First-principles data

ordered W0.5Mo0.5S1.5Se0.5 in P3m1, -1.2% biaxial strain in the (0001) plane | DFT (LDA) | mean electron effective mass: 0.52 electron masses
InB5N5P in P3m1 | PBE+D3(BJ) | volume: 9.9 Å³ per atom
Tl4AgAlH8 in Cmmm | DFT (LDA) | density of states within about 0.4 eV of the Fermi level: 0.200 states/eV per atom
SnSr2S4 in Ama2 | HSE06@PBE | theoretical band gap: 3.42 eV
alpha-Mg3Bi2 in P-3m1 | PET-OMat-S+D3(BJ) (machine-learned potential) | volume: 27.2 Å³ per atom
InGaN2 in P3m1 | DFT (PBEsol) | hole mass (harmonic mean over directions): 0.140 m_e
InAgRb2Br6 in Fm-3m, +1.2% biaxial strain in the (001) plane | DFT (PBEsol) | energy relative to the unstrained cell: 1.154 meV/atom | mean in-plane stress, positive in tension: 0.528 GPa
ordered Hf0.5Zr0.5S2 in P-4m2 | PET-OMAD-S (machine-learned potential) (remark: without LO-TO splitting) | highest zone-center phonon frequency: 373 cm⁻¹
L10 NiFe in P4/mmm, +2% biaxial strain in the (001) plane | LDA (VWN) | density of states within about 0.2 eV of the Fermi level: 0.704 states/eV per atom | mean Fermi velocity: 4.180 10⁵ m/s | spin polarisation near the Fermi level: -37.05 % | largest spin moment on one atom: 2.541 μB [expt.: unstrained Fe0.5Ni0.5 (alloy, Fm-3m): ordered moment 2.6 μB (for Fe, neutron diffraction and magnetometry)]
AsNbSe2Te2 in P-6m2 | DFT (PBEsol) | density of states within about 0.2 eV of the Fermi level: 0.700 states/eV per atom
ordered Hf0.5Zr0.5O2 in Pc, -1.6% biaxial strain in the (001) plane | HSE06@PBE | theoretical smallest direct gap: 6.239 eV
Hf3V2 in P3m1 | DFT (LDA) (remark: doubtful: it includes the strain energy of another functional's geometry) | formation energy: 0.30 eV per atom